Within r2SCAN+rVV10, the etch step (*Ge)GeBr3 + Br2(g) → *GeBr + GeBr4(g) (Br2 breaking the last Ge-Ge back bond; once the site has reacted with 2 HBr) on Ge(111):H with one H per top Ge (1.25 nm² cell) is found to have a d(Ge–Br) of the new bond in the product of 2.43 Å.